Computed values

Task: estimate the LDA result for Al1 Ga1 Mg1 S1 Se2 Te1 [P1].
Answer: average volume per atom 24.9 Å3/atom

Q: What does r2SCAN give for ordered Ba0.5Sr0.5Te [P4/mmm]?
A: The average volume per atom is 41.1 Å3/atom.

Task: estimate the PBEsol result for Cd5 Pb1 S6 [C2/m].
Answer: average volume per atom 20.6 Å3/atom

Q: What does r²SCAN+D3(BJ)-ATM give for Al6 Cu3 Sr2 [P-62m]?
A: The average volume per atom is 19.6 Å3/atom.

Task: estimate the r2SCAN result for Cl1 Sb1 Te2 Zn1 [C2/m].
Answer: average volume per atom 29.1 Å3/atom

Q: What does r²SCAN+D4 give for Ag1 Cl3 Mg1 [R-3]?
A: The average volume per atom is 22.0 Å3/atom.

Q: What does PET-OMat-S (machine-learned potential) give for La2Ni2Ga [P4/mbm]?
A: The average volume per atom is 21.2 Å3/atom.

Task: estimate the r²SCAN+rVV10 result for La1 Pb1 Ru1 Si1 [P21/m].
Answer: average volume per atom 22.2 Å3/atom

Task: estimate the PBEsol result for Ni5 Pd1 Sc1 Ti1 [P4/mmm].
Answer: average volume per atom 12.3 Å3/atom

Task: estimate the PBEsol result for GaSiP [Cm].
Answer: average volume per atom 20.1 Å3/atom

Task: estimate the PBEsol result for Hf2 Ir1 [I4/mmm].
Answer: average volume per atom 18.2 Å3/atom

Task: estimate the r2SCAN result for Al2 As5 B2 Ga2 P1 [C2].
Answer: average volume per atom 19.2 Å3/atom